Formula & Symmetry & System & Method & Result & measured \\
\hline
CsCl-type TiRh & - & - & PET-OMAD-S (machine-learned potential) & ΔEf -0.74 eV atom⁻¹ & TiRh (phase not stated): formation enthalpy = -143 kJ/mol, or -0.741 eV/atom (calorimetry at 1400 K, high-temperature mixing calorimetry) \\
ordered Zn0.5Cd0.5CuF4 & I422 & - & DFT (r2SCAN) & magnetic moment per atom 0.17 Bohr magnetons per atom & - \\
vacancy-ordered double perovskite cesium chlorostannate & Fm-3m & under biaxial strain of +0.75% in the (001) plane & DFT-PBEsol & strain energy Es 0.162 meV/atom; avg. in-plane stress (+ = tension) 0.119 GPa & - \\
ordered Sn1.5Ge1.5N4 & Pm & under biaxial strain of +2% in the (001) plane & PET-MAD-S 1.6 (machine-learned potential) & strain energy Es 7.319 meV/atom; avg. in-plane stress (+ = tension) 4.040 GPa & - \\